formula; symmetry; theory; remark; energy of mixing from TaMn2S6 and TaCr2S6 in the C2/m structure [meV/atom]
monoclinic CrMnTaS6; Cm; r2SCAN meta-GGA; doubtful: it includes the strain energy of another functional's geometry; -47.29